First-principles data

formula; symmetry; system; functional; calculated direct band gap [eV]
SnC; P3m1; +1.6% biaxial strain in the (0001) plane; PBEsol0; 2.034